DFT results

LaPt2Ga5 (space group Immm) by r2SCAN => energy of formation -0.77 eV/atom
VCrGeC (space group P-3m1) by PBEsol => energy of formation -0.36 eV/atom
lead magnesium oxide (PbMgO3) (space group R3c) by r2SCAN => energy of formation -1.79 eV/atom
NaSrAs3O9·3H2O (space group P-1) by r2SCAN0 => energy of formation -1.50 eV/atom
NaFe2GeN (space group Cmcm) by r2SCAN => energy of formation -0.07 eV/atom
magnesium tungsten oxide (Mg2WO5) (space group C2/c) by r2SCAN => energy of formation -2.67 eV/atom
(C6H16O2N2)(HI2O6)(IO3) (space group P21) by r2SCAN+rVV10 => energy of formation -0.45 eV/atom
La2InGa2 intermetallic (space group Cmmm) by r2SCAN => energy of formation -0.73 eV/atom
Fe3O2(O2)3 (space group R-3m) by r2SCAN+U => energy of formation -0.90 eV/atom
CsBaPO4 (space group P21/m) by r2SCAN => energy of formation -2.83 eV/atom
Fe38O39 (space group P-1) by r2SCAN+U => energy of formation -1.44 eV/atom
strontium gallium oxide (Sr2Ga2O5) (space group Pbca) by r2SCAN => energy of formation -2.60 eV/atom
MgPd4Au4 intermetallic (space group I4/mmm) by r2SCAN => energy of formation -0.30 eV/atom
strontium vanadium oxide (SrV10O15) (space group Cmce) by r2SCAN+U => energy of formation -2.54 eV/atom
Rb2Pb(SeO3)2 (space group R-3m) by r2SCAN+rVV10 => energy of formation -1.42 eV/atom
ZrPt8 intermetallic (space group I4/mmm) by r2SCAN => energy of formation -0.54 eV/atom
barium strontium oxide (Ba2SrO3) (space group P-3m1) by r2SCAN+rVV10 => energy of formation -2.88 eV/atom
rubidium barium manganese oxide (RbBaMnO4) (space group Pnma) by r2SCAN+U => energy of formation -2.24 eV/atom
rock-salt YSb by r2SCAN => energy of formation -1.40 eV/atom; vs measured: formation enthalpy -50 kcal/mol (NaCl type)
iron tin germanide (Fe3Sn2Ge3) (space group P-1) by r2SCAN => energy of formation 0.24 eV/atom
TeO3 (space group R-3c) by r2SCAN+rVV10 => energy of formation -1.01 eV/atom; vs measured: formation enthalpy -348 kJ/mol, or -0.902 eV/atom (298 K)
Sm2CoGa8 intermetallic (space group P4/mmm) by r2SCAN => energy of formation -0.48 eV/atom
strontium chromium nitride (SrCrN2) (space group P21/c) by PBE0 => energy of formation -0.69 eV/atom
UCo5 (space group R-3m), no spin by r2SCAN => energy of formation 0.24 eV/atom
potassium erbium copper selenide (KEr2CuSe4) (space group Cmcm) by r2SCAN => energy of formation -1.75 eV/atom
Sr3P6O6N8 (space group P-3) by r2SCAN => energy of formation -1.78 eV/atom
aluminum hafnium oxide (Al4HfO8) (space group C2/m) by r2SCAN => energy of formation -3.36 eV/atom
cobalt nitride (Co8N) (space group Fm-3m) by r2SCAN => energy of formation 0.08 eV/atom
terbium telluride (Tb3Te4) (space group Pbam) by r2SCAN => energy of formation -1.67 eV/atom
cobalt aluminum germanide (CoAlGe) (space group Pnma) by r2SCAN => energy of formation -0.23 eV/atom
platinum silver silicide (Pt5AgSi) (space group P4/mmm) by r2SCAN => energy of formation -0.32 eV/atom
SrCu2S2 (space group P-3m1) by r2SCAN => energy of formation -1.08 eV/atom